Computed values

Pt(CH2CHCH2)* → Pt* + CH2CHCH2* on the Pt(111) surface was studied in rev-vdW-DF2 (remark: this method missed its lab check), where its intrinsic activation energy of the surface step, from the adsorbed reactant equals 0.72 eV.

the reaction Ru(cymene)(chd)* → Ru(cyclo[C(C(CH3)2)CHCHC(CH3)CHCH])(chd)* + H* on Ru(0001) precovered with 5.0 O per nm² (1.59 nm² cell, chd: 1,3-cyclohexadiene, cymene: p-cymene) was studied in RPBE//rev-vdW-DF2 (remark: the reactant is unbound in this method, so this means little), where its intrinsic activation energy of the surface step, from the adsorbed reactant equals 1.68 eV.

the reaction Si3H8* → SiH3SiHSiH3* + H* on Si-terminated CoSi2(111) precovered with 2.7 Me-amd per nm² (1.49 nm² cell, Me-amd: N,N'-dimethylacetamidinate) was studied in optB88-vdW//rev-vdW-DF2 (remark: the same calculation in rev-vdW-DF2 missed its lab check on clean surfaces' barriers; the layer has a lower arrangement that the search missed; the surface itself rearranges; the layer rearranges into a higher form than its reference, and a lower one may exist), where its intrinsic activation energy of the surface step, from the adsorbed reactant equals 0.64 eV and its transition-state energy referenced to the vapor-phase reactant equals -0.04 eV.

the elementary step SiH3CH3* → SiH2CH3* + H* on the Si termination of tetragonal MoSi2(112) at 6.5 nm⁻² Br precoverage (1.24 nm² cell) was studied in rev-vdW-DF2 (remark: this method missed its lab check on clean surfaces' barriers; the surface itself rearranges; the layer has a lower arrangement that the search missed; the layer rearranges into a higher form than its reference, and a lower one may exist), where its intrinsic activation energy of the surface step, from the adsorbed reactant equals 1.18 eV.

the reaction Ni(tmeda)(CH3)Cl* → Ni(tmeda)Cl* + CH3* on Ni(111) (tmeda: tetramethylethylenediamine) was studied in RPBE//rev-vdW-DF2 (remark: the barrier may be far too high, as the path may not begin at the reactant's lowest pose; the saddle is mainly another motion than the bond's breaking; further bonds break past the saddle), where its intrinsic activation energy of the surface step, from the adsorbed reactant equals 0.69 eV.

Within RPBE//rev-vdW-DF2, the elementary step RhCl(PF3)2* → RhCl(PF3)* + PF3* on Rh(211) at an O precoverage of 7.9 nm⁻² (1.78 nm² cell) (remark: the surface itself rearranges; the layer rearranges into a higher form than its reference, and a lower one may exist; it may split as it lands; the barrier may be far too high, as the path may not begin at the reactant's lowest pose) is found to have an intrinsic activation energy of the surface step, from the adsorbed reactant of 0.86 eV.

Within rev-vdW-DF2, the reaction ZrF4* → ZrF3* + F* on Al-terminated D023-ZrAl3(110) (remark: this method missed its lab check) is found to have an intrinsic activation energy of the surface step, from the adsorbed reactant of 1.06 eV and a transition-state energy referenced to the vapor-phase reactant of -1.12 eV.

Within optB88-vdW//rev-vdW-DF2, the reaction Hf(cyclo[C(CH2)CHCHCHCH])(MeCp)* → Hf(MeCp)* + cyclo[C(CH2)CHCHCHCH]* on Si-terminated HfSi(210) (axes b < c < a) (remark: the same calculation in rev-vdW-DF2 missed its lab check; an adsorbate's ring lies on the surface, and has nearly left its metal) is found to have an intrinsic activation energy of the surface step, from the adsorbed reactant of 0.80 eV.

the reaction RhF6* → RhF5* + F* on Si-terminated MnP-type RhSi(011) (axes b < a < c) precovered with 10.1 F per nm² (1.58 nm² cell) was studied in r2SCAN+rVV10//rev-vdW-DF2 (remark: the same calculation in rev-vdW-DF2 missed its lab check on clean surfaces' barriers; the surface itself rearranges; it may split as it lands; the layer has a lower arrangement that the search missed; the saddle has no imaginary mode on a rigid slab; a structure isn't fully relaxed; the layer rearranges into a higher form than its reference, and a lower one may exist; may include a further rebuilding of the surface), where its intrinsic activation energy of the surface step, from the adsorbed reactant equals 0.07 eV.

Within RPBE//rev-vdW-DF2, the surface dissociation step AlCl2* + * → AlCl* + Cl* on Al/Ru-terminated RuAl(110) is found to have an intrinsic activation energy of the surface step, from the adsorbed reactant of 0.17 eV.

the loss of one H atom from adsorbed CH3CH2I to the Mo(110) surface, leaving CH3CHI* and H*, at a fluorine precoverage of 10.7 atoms per nm² (1.12 nm² cell) was studied in RPBE//rev-vdW-DF2 (remark: the layer has a lower arrangement that the search missed; the layer rearranges into a higher form than its reference, and a lower one may exist), where its intrinsic activation energy of the surface step, from the adsorbed reactant equals 1.62 eV.

Within optB88-vdW//rev-vdW-DF2, the reaction Ir(cod)(Cp)* → Ir(Cp)* + cod* on Ir(111) precovered with 1.2 (Cp) per nm² (1.61 nm² cell, cod: 1,5-cyclooctadiene) (remark: the same calculation in rev-vdW-DF2 missed its lab check on clean surfaces' barriers; a stray imaginary mode, so a lower structure may lie near; DFT didn't follow the whole path) is found to have an intrinsic activation energy of the surface step, from the adsorbed reactant of 2.23 eV and a transition-state energy referenced to the vapor-phase reactant of 0.97 eV.

Within r2SCAN+rVV10//rev-vdW-DF2, the dissociation of Mo(NH3)Br* into MoBr* and NH3* on Mo/N-terminated β-Mo2N(001) (remark: the same calculation in rev-vdW-DF2 missed its lab check) is found to have an intrinsic activation energy of the surface step, from the adsorbed reactant of 0.64 eV.

Within r2SCAN+rVV10//rev-vdW-DF2, the reaction AlCpCl2* → AlCl2* + (Cp)* on Al/Co-terminated CoAl(110) (remark: the same calculation in rev-vdW-DF2 missed its lab check; an adsorbate's ring lies on the surface, and has nearly left its metal; the energy of spin polarization is rev-vdW-DF2's; the slab's lower magnetic state isn't used) is found to have an intrinsic activation energy of the surface step, from the adsorbed reactant of 0.75 eV.

AlH(CH3)I* → AlH(CH3)* + I* on Al/Cu-terminated θ-CuAl2(101) was studied in rev-vdW-DF2 (remark: this method missed its lab check; the saddle has no imaginary mode on a rigid slab), where its intrinsic activation energy of the surface step, from the adsorbed reactant equals 0.04 eV and its transition-state energy referenced to the vapor-phase reactant equals -1.61 eV.

the elementary step CHNH2* + * → NH2* + CH* on Al-terminated Ni2Al3(10-11) was studied in optB88-vdW//rev-vdW-DF2 (remark: the same calculation in rev-vdW-DF2 missed its lab check), where its intrinsic activation energy of the surface step, from the adsorbed reactant equals 0.85 eV.

Within RPBE//rev-vdW-DF2, the dissociation step *W(CH3)Br4 → *WBr4 + *CH3 on the (110) facet of W (remark: the saddle has no imaginary mode on a rigid slab; further bonds break past the saddle) is found to have an intrinsic activation energy of the surface step, from the adsorbed reactant of 0.04 eV.

the reaction Ni(CO)4* → Ni(CO)3* + CO* on Ni-terminated δ-Ni2Si(100) (axes b < a < c) precovered with 5.7 CH3 per nm² (1.05 nm² cell) was studied in optB88-vdW//rev-vdW-DF2 (remark: the same calculation in rev-vdW-DF2 missed its lab check on clean surfaces' barriers; the layer rearranges into a higher form than its reference, and a lower one may exist; it may split as it lands; the saddle is mainly another motion than the bond's breaking), where its intrinsic activation energy of the surface step, from the adsorbed reactant equals 0.34 eV.

Within rev-vdW-DF2, the decomposition CH2NCCH* → CHCN* + CH2* on CuAl(001) in its η2 phase (Al/Cu-terminated, axes b < c < a) (remark: this method missed its lab check) is found to have an intrinsic activation energy of the surface step, from the adsorbed reactant of 1.36 eV and a transition-state energy referenced to the vapor-phase reactant of -2.14 eV.

SiI2OCH(CH3)2* dissociation to SiIOCH(CH3)2* and I* on C54-phase TiSi2(131) with mixed Si/Ti termination (indexed with a < b < c) was studied in rev-vdW-DF2 (remark: this method missed its lab check), where its intrinsic activation energy of the surface step, from the adsorbed reactant equals 0.01 eV.

Within optB88-vdW//rev-vdW-DF2, the transfer of one hydrogen atom from SiH3Cl* to the surface, leaving SiH2Cl*, on CoSi(100) (Co/Si-terminated, 3.4 preadsorbed CH2CHCH2/nm²) (1.17 nm² cell) (remark: the same calculation in rev-vdW-DF2 missed its lab check on clean surfaces' barriers; the layer rearranges into a higher form than its reference, and a lower one may exist; it may split as it lands) is found to have an intrinsic activation energy of the surface step, from the adsorbed reactant of 0.20 eV.

Within r2SCAN+rVV10//rev-vdW-DF2, Si3H8* → SiH3SiH2SiH2* + H* on Si-terminated PtSi(011) (b < a < c) with 5.1 F nm⁻² preadsorbed (1.58 nm² cell) (remark: the same calculation in rev-vdW-DF2 missed its lab check on clean surfaces' barriers; it may split as it lands) is found to have an intrinsic activation energy of the surface step, from the adsorbed reactant of 0.40 eV.

the formation of SiIN(CH3)2* and I* from adsorbed SiI2N(CH3)2 on (010)-oriented ScSi with Sc/Si surface termination (Miller indices for c < a < b) was studied in rev-vdW-DF2 (remark: this method missed its lab check; the saddle is mainly another motion than the bond's breaking; a reactant or product has no intact minimum), where its intrinsic activation energy of the surface step, from the adsorbed reactant equals 0.05 eV.

splitting of CH3OH* into CH3* + OH* on the mixed hafnium/nitrogen-terminated HfN(100) surface was studied in r2SCAN+rVV10//rev-vdW-DF2 (remark: the same calculation in rev-vdW-DF2 missed its lab check), where its intrinsic activation energy of the surface step, from the adsorbed reactant equals 0.81 eV and its transition-state energy referenced to the vapor-phase reactant equals -0.22 eV.